DFT results

According to r²SCAN+rVV10, PtIn15Se16S8 (Cm) (remark: the magnetic order is undecided) has a total magnetic moment per atom of 0.03 μB/atom.
At the r2SCAN level, scandium sesquioxide (Sc2O3) (#167) shows a calculated density of 3.92 g/cm3, a decomposition energy (negative if stable) of 37 meV/atom and a cohesion energy of 7.14 eV per atom. In experiments on Sc2O3 (Ia-3), the cohesive energy is 7.07 eV per atom (heats of formation). In experiments on Sc2O3 (body-centred cubic, Ia-3), the density is 3.864 g/cm³.
According to LDA, C4 Hf5 Ta1 (#12) has an incompressibility of 206 GPa.
According to r²SCAN, of the electrons alone, at long wavelengths, Er2 O11 Te4 (#15) has a refractive index anisotropy (Δn) of 0.286 and a real part of the refractive index of 2.104.